Calculated properties

At the r2SCAN+SOC level, the (0 0 1) Au2Ag surface [I4/mmm] (6.1-Å-thick slab) shows a density of states within about 0.2 eV of the Fermi level of 0.302 states/eV per atom.
According to HSE06, the (110) surface of Ni2AgAl3 [P4/mmm] (8.1 Å film) has a density of states within about 0.2 eV of the Fermi level of 0.345 states/eV per atom.
At the r2SCAN level, the (1 0 1) YHf2Rh3 surface [P4/mmm] (9.2-Å-thick slab) shows a density of states within about 0.2 eV of the Fermi level of 0.700 states/eV per atom.
According to HLE17, the (0 1 0) MnPdTe4 surface [C2/m] (6.0-Å-thick slab) has a density of states within about 0.2 eV of the Fermi level of 0.454 states/eV per atom, a spin polarisation near the Fermi level of 19.84 % and a largest spin moment on one atom of 4.243 μB.
At the LDA level, the (1 1 0) CuInSn surface [F-43m] (17.8-Å-thick slab) (remark: doubtful) shows a density of states within about 0.2 eV of the Fermi level of 0.344 states/eV per atom.
At the MS-B86bl level, the (0 1 0) SnSeTe surface [Pnma] (4.0-Å-thick slab) (remark: doubtful) shows a density of states within about 0.2 eV of the Fermi level of 0.796 states/eV per atom.
According to HSE06, the (1 0 0) Mg2Pd surface [I4/mcm] (6.3-Å-thick slab) has a density of states within about 0.2 eV of the Fermi level of 0.358 states/eV per atom.
At the vdW-DF2 level, IrPd2Te6 [P-31m] shows a density of states within about 0.2 eV of the Fermi level of 0.413 states/eV per atom.
At the HISS level, the (1 1 0) Heusler ScPd2In surface (6.9-Å-thick slab) shows a density of states within about 0.2 eV of the Fermi level of 0.450 states/eV per atom.
According to HSE06, a (11-20)-oriented film of AuSnAs (about 8 Å thick, orientation given in the ordered crystal's axes, with lithium in place of the outermost gold) has a density of states within about 0.2 eV of the Fermi level of 0.259 states/eV per atom.
At the HISS level, the (0 0 1) Ca4IrCu surface [C2/c] (10.6-Å-thick slab) shows a density of states within about 0.2 eV of the Fermi level of 0.523 states/eV per atom.
At the PBEsol level, the (10-11) surface of Nb6Mn7 [R-3m] (4.1 Å film) shows a density of states within about 0.2 eV of the Fermi level of 1.277 states/eV per atom.